Computed values

With harmonic transition-state theory on r2SCAN+rVV10//rev-vdW-DF2, we obtain for the reaction MoO2(acac)2* + H* → MoO2(acac)* + Hacac* on Mo(111) (Hacac: acetylacetone (enol), acac: acetylacetonate) (remark: the same calculation in rev-vdW-DF2 missed its lab check on barriers; probably too high; only an estimate, as no saddle converged) a 200 °C forward rate constant per site at unit coverages, log10(k/s⁻¹) of 3.2, a 300 °C forward rate constant per site at unit coverages, log10(k/s⁻¹) of 5.3, a 400 °C forward rate constant per site at unit coverages, log10(k/s⁻¹) of 6.8 and a common logarithm of the rate constant of the back reaction in s⁻¹ per site, at 300 °C and unit coverages of 5.3.
Calculations on scandium and tungsten co-doped ZrO2, antipolar orthorhombic phase (Pbca), at 12.5% and 6.25% of cation sites, respectively (zero pressure, one Zr26Sc4W2O64 SQS) with DFT-r2SCAN (remark: not checked against measurements) yield a shortest lattice parameter of the pseudocubic cell of 5.027 Å, an intermediate axis length of the pseudocubic unit cell of 5.081 Å and a length of the longest pseudocubic cell edge of 5.249 Å.